Calculated properties

Calculations on Sb on the Zr site in monoclinic ZrO2 (P21/c, #14) (charge 0, spin 1/2, about C1 symmetry, nucleus: Sb with 6 O at 2.01 to 2.30 Å, part of the defect and with the most spin) with HSE06 (remark: this charge is never the stable one) yield a Nf↑ − Nf↓ in the atom's PAW sphere of 0.002 electrons.